Computed values

Ti2NiAl3 (space group P63/mmc), (10-10) surface, 13.2 Å film; r2SCAN meta-GGA (remark: doubtful); work function Φ: 4.04 eV
lambda-MnO₂, Fe on the Mn site, substituted fraction x = 1/8; DFT (PBEsol) (remark: not the ground state); total spin moment m_s of the cell: 23 Bohr magnetons; maximum site-projected spin moment: 2.582 Bohr magnetons
NbO (space group Pm3̄m, no. 221), Rh on the Nb site, substituted fraction x = 1/12; PET-OMat-S (machine-learned potential); substitutional energy: 2.39 eV
wurtzite MgTe, Rh on the Mg site, substituted fraction x = 1/18; DFT-LDA (remark: doubtful: it includes the strain energy of another functional's geometry); substitutional energy: 3.79 eV
MgTi₂Nb (space group P4/mmm, no. 123), vanadium on the Ti site, substituted fraction x = 1/16; r2SCAN+SOC (remark: doubtful: it includes the strain energy of another functional's geometry); substitutional energy: 0.27 eV
MgCd₃HgTe₅ (space group R3m, no. 160), Bi on the Te site (next to 3 Cd and 1 Mg), substituted fraction x = 1/20; SCAN+rVV10 (remark: doubtful: the moment doesn't fit the electron count, so bands are partly filled on this k-mesh); total spin moment m_s of the cell: 0.557 Bohr magnetons; maximum site-projected spin moment: 0.096 Bohr magnetons
In4GaAlAs6 (space group Pm), neutral Al interstitial, 24-atom cell; r2SCAN meta-GGA; computed maximum gap around the Fermi energy: 0.466 eV; computed HOMO-LUMO energy gap ΔE_HL: 0.000 eV
Mn (space group Fm-3m), Fe substituting for Mn, 1 in 27; DFT (PBEsol); substitutional energy: 0.01 eV